r2SCAN+rVV10 gives a surface Zr atom (bonded to 6 O, and to F of the adsorbate; 1.1 Å below the adsorbate-free surface's top heavy atom; one of 2 alike) beside intact adsorbed hexafluorobutadiene on clean monoclinic ZrO2(-111) slab (coverage 0.75 × 10¹⁴ cm⁻²) (remark: at best metastable, as a reacted form is lower) a shortest Zr–O bond length of 2.05 Å, a longest Zr–O bond length of 2.26 Å and a Zr–F(ads) bond length of 2.51 Å.